First-principles data

Ag8CuIn5 (P3m1) | PBEsol | DOS near E_F (about ±0.4 eV) 0.313 states/eV per atom
CaAu6Zn6 (C2/m), neutral Au vacancy (site 1 of 3), 26-atom cell, from the pure elements | SevenNet-l3i5 (machine-learned potential) | E_f 0.78 eV
ordered Zn0.75Hg0.25Se (Cm) | r²SCAN | polycrystalline shear wave velocity 1.972 km/s | elastic-constant Debye temperature T_D 227.1 K
Ag2NiO2Se2Sr2 (I4/mmm), neutral V_Ag center, 36-atom host supercell | PBEsol | avg. 1NN radial relaxation around the defect (+ outward, − inward) -0.111 Å | maximum host-atom displacement Δr_max 0.194 Å